- trigonal lanthanum nickel telluride (La9Ni2Te8) [P-3m1], no spin: r²SCAN E_f -1.56 eV/atom
- tetragonal potassium iron oxide (K13Fe4O17) [I4]: r2SCAN+U D_calc 2.76 g/cm^3, decomposition energy (negative if stable) 36 meV atom⁻¹
- orthorhombic cesium cobalt oxide (CsCoO2) [Fdd2]: r2SCAN+U E_f -1.38 eV/atom
- monoclinic barium silver titanium selenide (BaAg2TiSe4) [P2/c]: r²SCAN E_f -1.14 eV/atom